First-principles data

At the HSE06 level, interstitial H near the interface of pseudomorphic Si0.5Ge0.5 on Si(001) (4.1 Å into the Si from interface 1, bonded to 2 Si at charge +1, bonded to 1 Si at charge -1) (remark: one site in one model; a metastable level; this method missed its lab check) shows a thermodynamic charge-state transition energy (+1/0) from the valence band top of Si0.5Ge0.5 of 0.41 eV, a depth of the (+1/0) level below the Si0.5Ge0.5 conduction band minimum of 0.33 eV, an E_t − E_v (+1/0), Si of 0.92 eV, an E_C − E_t (+1/0, Si) of 0.20 eV, a thermodynamic charge-state transition energy (0/-1) from the valence band top of Si0.5Ge0.5 of 0.13 eV and a depth of the (0/-1) level below the Si0.5Ge0.5 conduction band minimum of 0.61 eV.